DFT results

[r2SCAN meta-GGA] molybdenite (molybdenum disulfide) [P6₃/mmc], C_S–Ti_Mo, 2H, expt. lattice, 0 charge state (remark: such values missed their lab check, which had only other elements): initial-state shift in S 2p core-electron binding energy (ΔCEBE) from its perfect-crystal value, for a single atom 2.3 Å from the defect center = 0.57 eV, mean initial-state Mo 3d binding energy shift of 2 atoms at 2.4 Å from the defect centre, relative to the pristine crystal = -0.24 eV, mean initial-state S 2p binding energy shift of 2 atoms at 2.8 Å from the defect centre, relative to the pristine crystal = -0.41 eV, mean initial-state S 2p binding energy shift of 2 atoms at 3.3 Å from the defect centre, relative to the pristine crystal = -0.08 eV, initial-state shift in Mo 3d core-electron binding energy (ΔCEBE) from its perfect-crystal value, for a single atom 3.5 Å from the defect center = -0.09 eV, mean initial-state S 2p binding energy shift of 2 atoms at 3.5 Å from the defect centre, relative to the pristine crystal = -0.43 eV